Computed values

r2SCAN run on BaCaTi2O6 in Amm2, -1.5% biaxial strain in the (001) plane finished: cell parameter a = 7.701 Å, unit-cell edge length b = 5.495 Å, cell length c = 5.672 Å, D_calc = 5.107 g/cm³, average nearest-neighbor distance ⟨d_NN⟩ = 2.029 Å, smallest first-neighbour distance of barium = 2.748 Å
PBEsol run on Ge2O4S2Ti in P1 (remark: doubtful) finished: harmonic mean of the directional hole effective masses = 4.084 m_0
PBEsol+D3(BJ) run on tetragonal BaO2 in I4/mmm, +5.4% shear strain between [001] and [100] finished: electron effective mass m* = 0.56 m_0
r2SCAN run on BN2Sc in P3m1 (remark: doubtful) finished: electron effective mass m* = 1.57 m_0